DFT results

ScCu$_2$GaO$_4$ (P$\bar{3}$m1), at 6 GPa by r2SCAN meta-GGA => volume 11.4 A^3/atom
MgZn$_5$O$_6$ (R3) by DFT (PBEsol) => a 5.616 Å, unit-cell edge length c 15.63 Å, theoretical density 5.219 g/cc, average nearest-neighbour interatomic distance 1.971 Å
yttrium fluoride (Pnma), +4.5% biaxial strain in the (001) plane, other dimensions held by mBJ => calculated smallest direct gap 8.716 eV
rock salt calcium sulfide, -1% uniaxial strain along [001] by B3LYP => calculated smallest direct gap 4.769 eV; vs experiment: unstrained CaS (Fm-3m): smallest direct gap = 5.3 eV